compound  symmetry  system  theory  result
CsKH₂I₄  I422  -  TPSSh  computed minimum direct band gap 4.663 eV
Ba₂BiBr (barium bismuth bromide)  R3̄m  in the unit cell of Ba₂BiI  HSE06  computed minimum direct band gap 1.547 eV; Hill shear modulus 7.13 GPa; Hill Young's modulus EH 18.30 GPa; elastic modulus C11 30.77 GPa; elastic modulus C12 10.70 GPa; elastic modulus C13 6.74 GPa